Simulation summary

[PET-MAD-S 1.6 (machine-learned potential)] Hf3Zr2TiAu6 [Cmm2] (remark: without LO-TO splitting): highest phonon wavenumber at q = 0 (without LO–TO splitting) = 228 1/cm
[CAM-B3LYP] wurtz-stannite Ag2HgGeS4 [Pmn21]: calculated bandgap = 4.07 eV
[DFT (r2SCAN)] Nb3Co2NiSi3 [P3m1], +2% uniaxial deformation along [0001], cell otherwise fixed: average DOS within approximately ±0.2 eV of the Fermi level = 0.338 states/eV per atom, strain energy Es = 4.505 meV atom⁻¹, longitudinal stress in uniaxial tension (+) or compression (−) = 5.145 GPa
[MACE-MPA-0 (machine-learned potential)] Sc6ZrTiO2 [Cm]: bulk modulus K = 92 GPa
[HSE06+D3(BJ)] TaW3S3Se5 [P3m1]: average DOS within approximately ±0.4 eV of the Fermi level = 0.147 states/eV per atom
[r²SCAN+D3(BJ)] Pd3Cu7 [C2/m], uniaxial [001] strain of +2.4%: average DOS within approximately ±0.2 eV of the Fermi level = 0.306 states/eV per atom, strain energy Es = 3.503 meV atom⁻¹, longitudinal stress in uniaxial tension (+) or compression (−) = 3.669 GPa
[RPA@r²SCAN] ScHSSe [Cmc21]: enthalpy of formation = -1.32 eV/atom
[DFT (PBEsol)] MgCdHg2Te4 [P3m1]: volume per atom = 34.3 Å³/atom
[DFT (r2SCAN)] PtCo3Pd [Imm2]: magnetic moment = 1.32 μB per atom
[OFR2] fcc rhodium, under biaxial strain of -1% in the (110) plane: average DOS within approximately ±0.2 eV of the Fermi level = 1.262 states/eV per atom, average Fermi velocity = 6.267 10⁵ m/s, strain energy Es = 5.727 meV atom⁻¹, ⟨σ∥⟩ (tension positive) = -6.420 GPa
[hybrid DFT (HSE06)] FeRhO4 [I41md]: magnetic moment = 0.00 μB per atom
[r²SCAN+D3(BJ)-ATM] C4H12Br2CuN20 [P4nc], cell parameters taken from C4H12Cl2CuN20: calculated bandgap = 0.94 eV
[RPA@r²SCAN] rutile-type zirconia [P42/mnm]: relative energy E_rel (reference: Pbcn structure) = 29.47 meV atom⁻¹
[DFT (PBEsol)] MnRu3 [Pmmn], under biaxial strain of +2.4% in the (001) plane: volume per atom = 13.0 Å³/atom
[PET-MAD-S 1.6 (machine-learned potential)] CdSnZn2Te4 [I-4]: volume per atom = 34.0 Å³/atom
[PET-OMat-S (machine-learned potential)] Ti2Fe2RhCuAl2 [P-4m2]: G_VRH = 86.87 GPa, VRH-averaged elastic modulus E = 222.1 GPa, single-crystal elastic constant C11 = 292.5 GPa, single-crystal elastic constant C12 = 95.62 GPa, single-crystal elastic constant C13 = 115.6 GPa, single-crystal elastic constant C33 = 265.4 GPa